Computed values

[DD-PBE0 on HSE06 geometries] 2H-aluminum nitride, Zr–C complex (Zr_Al–C_N), charge +1, spin 1/2, about C3v symmetry, nucleus: Al with 3 N at 1.87 to 1.89 Å and 1 C at 1.97 Å, 1.97 Å from the atom with the most spin, mean of 3 alike: quadrupole coupling eQVzz/h of ²⁷Al = 2.81 MHz, net spin on the atom (in its Voronoi cell) = 0.006 electrons
[r2SCAN on HSE06 geometries] α-Al2O3 in R-3c, Ge on Al's site next to La on Al's site, charge +2, spin 1/2, about C1 symmetry, nucleus: Al with 6 O at 1.78 to 2.03 Å, 1.99 Å from the atom with the most spin: quadrupole coupling eQVzz/h of ²⁷Al = -5.35 MHz, net spin on the atom (in its Voronoi cell) = -0.006 electrons